When an O vacancy near the interface of Al2O3 on Si(001) (4.3 Å into the amorphous Al2O3 from interface 1, the upper (001) face of Si against Al2O3, at a site bonded to 3 Al) is calculated with TASK (remark: one site in one model; one charge is only metastable; includes a wider rearrangement of the stack; not converged with the cell's size; a lower structure may be missing; the same calculation in HSE06 missed its lab check), the Fermi energy relative to the Si VBM at which charge states +2 and 0 are equally stable is 1.33 eV.